Calculations on t-phase ZrO2 (space group P42/nmc) (lattice-matched to the polar phase's (101) plane under -1% biaxial strain, in its own preferred orientation by energy) with DFT (LDA) (remark: not checked against measurements) yield a shortest axis of the pseudocubic unit cell of 4.966 Å, a pseudocubic lattice parameter b_pc, with a_pc ≤ b_pc ≤ c_pc of 5.046 Å and a maximum pseudocubic lattice parameter of 5.121 Å.
Calculations on a 3-layer stack of MoSi2N4 in AbBcBbA BcCaCcB CbBaBbC stacking (site letters run upward through the stack, cations lowercase and anions uppercase) with DFT (LDA) (remark: not checked against measurements; the LDA lacks long-range dispersion) yield an interlayer binding energy per unit area per interface of 10.51 meV/Å^2.
With r2SCAN+rVV10, we obtain for lanthanum-doped ZrO2 in the polar Pca2_1 phase, La on 6.25% of cation sites with compensating V_O on 1.56% of O sites ((111) growth plane, -3% biaxial strain, disorder represented by a single quasi-random Zr30La2O63 supercell) (remark: not checked against measurements) a tr(ε^S)/3 (static, relative) of 29.3, a static dielectric constant normal to the film at fixed strain of 30.7, an average high-frequency dielectric constant ε_∞ of 5.00, a static dielectric tensor component ε_11 at fixed strain, with 1 along the long axis a of 21.7, an ε_22(0), electronic plus ionic, at fixed strain of 26.5 and an ε_33^S (static, polar axis c) of 39.8.
Calculations on a Pt interstitial (Pt_i) in 4H-SiC (P63mc) (spin magnetic moments of 1 and 0 μB in charge states -1 and -2, respectively) with DD-r2SCAN (remark: such values missed their lab check) yield a PL FWHM (0 K, hole capture, initial charge -2) of 0.42 eV.
Calculations on an In atom (bonded to 6 O at 2.18 to 2.38 Å) in a-In-Zn-O (cation ratio In:Zn = 1:2) (quenched, defect-free, sample ID 1) with DFT-r2SCAN (remark: such values missed their lab check, which had only other elements; a learned potential made the glass) yield a ¹¹⁵In quadrupolar coupling constant C_Q of 90 MHz and a quadrupolar asymmetry parameter η_Q of 0.78.
With DFT-r2SCAN, we obtain for aluminum-doped Hf0.5Zr0.5O2 in the polar Pca2_1 phase, Al on 6.25% of cation sites with compensating V_O on 1.56% of O sites (uniform switching through the tetragonal structure, (111) film, ε_biax = 0%, one quasirandom Hf15Zr15Al2O63 cell) (remark: the same calculation in r2SCAN+rVV10 missed its lab check; the tetragonal structure is distorted; real films switch at far lower fields) an intrinsic coercive field for forward switching, from the steepest slope of the energy path of 8.9 MV/cm and an ideal coercive field from the steepest point of the switching energy profile, backward of 6.5 MV/cm.
Calculations on an O atom (in C10H10Co2O4; bonded to C; O-C 1.15 Å; one of 2 alike) of reacted dicobalt hexacarbonyl tert-butylacetylene (split into C10H10Co2O4 (on Ir), CO (on Ir and O) and CO2 (with O from the slab, with no bond to the surface)) on Ir(111), with a quarter layer of O in fcc hollows (2×2) (coverage 0.98 per nm²) with PBEsol ΔSCF on r2SCAN+rVV10 geometries (remark: its lab check passed, but had no case like this; other products may be lower) yield an O 1s binding energy (referenced to the Fermi level, calibrated to one measured line) of 531.95 eV.
With PBE0-D3(BJ)/SMD//B3LYP-D4 with no outer waters, we obtain for the aqueous conversion of [HfBr(OH)3(H2O)2] (distorted octahedral, singlet) to [HfBr(OH)3(H2O)3] (pentagonal bipyramidal, singlet) (reaction balanced with liquid water) (remark: not checked against measurements) a standard Gibbs energy change (ΔG°, 25 °C) of 33.5 kJ/mol.
With HSE06 on r2SCAN geometries, we obtain for an O atom (bonded to 1 In and 2 Ga; 3.36 Å from the defect) at interstitial H (charge -1; as H on metal; nearest metals Zn at 1.6 Å, In at 1.9 Å, Ga at 2.8 Å, In at 2.9 Å and In at 2.9 Å) in amorphous 1:2:1 indium-gallium-zinc oxide (remark: such values missed their lab check; a learned potential made the glass; usually not the lowest form at this charge) a ¹⁷O quadrupolar coupling constant C_Q of 5.41 MHz.
Calculations on an isolated V⁰–I⁰ atom pair (lowest state identified, spin-unrestricted SCF) with scalar-relativistic r2SCAN yield a net unpaired electron count at an internuclear distance of 0.9 Å of 2, a net unpaired electron count at an internuclear distance of 1 Å of 2, a net unpaired electron count at an internuclear distance of 1.1 Å of 4, a net unpaired electron count at an internuclear distance of 1.2 Å of 4, a net unpaired electron count at an internuclear distance of 1.3 Å of 6 and a net unpaired electron count at an internuclear distance of 1.4 Å of 4.
With transition-state theory on HSE06-D3(BJ)//r2SCAN+rVV10 with a ωB97M-V cluster correction, we obtain for the etch step (*O)3Si(CH3) + H2O(g) → (*O)3Si(OH) + CH4(g) (H2O replacing CH3) on α-cristobalite SiO2(101) with 4.9 single silanols per nm² (1.63 nm² cell) (remark: r2SCAN+rVV10 missed its lab check on barriers) a log₁₀ of the barrier-crossing rate (s⁻¹ per free site) from the gas phase at 250 °C and 1 Torr of -15.0, a log₁₀ of the barrier-crossing rate (s⁻¹ per free site) from the gas phase at 600 °C and 1 Torr of -8.2, a log10(k/s⁻¹) for barrier crossing from the adsorbed state at 25 °C of -27.8, a log10(k/s⁻¹) for barrier crossing from the adsorbed state at 250 °C of -10.7 and a log10(k/s⁻¹) for barrier crossing from the adsorbed state at 600 °C of -1.6.
Calculations on InP (F-43m) with a substitutional silicon concentration of 1.2×10²¹ cm⁻³ (6.25% of the phosphorus sublattice) (ordered neutral dopants, r2SCAN+rVV10 lattice parameters of the pristine host, spin-orbit coupling neglected) with TASK on r2SCAN geometries (remark: not checked against measurements) yield a number of mobile holes per impurity atom of 1.
Calculations on water-induced Nb–O bond scission in aqueous NbO(OH)2-ONbO(OH)2 (a molecular model of Nb2O5) (neat H₂O, hydrolytic route, 3 added explicit H₂O) with ωB97M-V/SMD//B3LYP-D4 (remark: this method missed its lab check; the change with temperature is unreliable; the metal has fewer neighbors than in many solids, so may react far more easily than its film; the metal may hold too few waters; ωB97M-V's barriers on metals are below measured ones; forms with a further bridge, which can be much lower, were left out) yield a ΔG‡(80 °C, largest rise from reactants or any earlier minimum) of 52.7 kJ/mol, a per-bond log10 TST rate (rate in s⁻¹) in water alone at T = 80 °C of 5.1, a ΔG‡(160 °C, largest rise from reactants or any earlier minimum) of 60.2 kJ/mol and a per-bond log10 TST rate (rate in s⁻¹) in water alone at T = 160 °C of 5.7.
Calculations on the gas-phase dissociative ionization e⁻ + LaMe2(OH) → LaMe2⁺ + OH + 2 e⁻ with CCSD(T)//ωB97X-D3(BJ) (remark: not checked against measurements) yield an E_th (thermochemical, 0 K) of 10.55 eV.
Calculations on the dissociation step *COOH → *CO + *OH on the (100) facet of CoSi terminated by both Co and Si with r2SCAN+rVV10//rev-vdW-DF2 (remark: the same calculation in rev-vdW-DF2 missed its lab check; the saddle is mainly another motion than the bond's breaking; the slab's lower magnetic state isn't used) yield an activation energy from the adsorbed reactant of 0.78 eV.
Calculations on the second transition state in the aqueous cleavage of the Si-H bond of Si(OH)F2-H by F⁻ (3 further explicit waters, etchant at 1 mol/L, associative path; at this point: Si-O forms, Si-H breaks and 3 H transfers) with B3LYP-D4/C-PCM yield an internuclear distance of the scissile Si–H bond to the leaving group of 1.635 Å, an imag. freq. (abs. value) of 622 cm⁻¹, a bond-forming Si–O distance of 1.767 Å and an angle between the forming bond and the leaving-group bond of 91 degrees.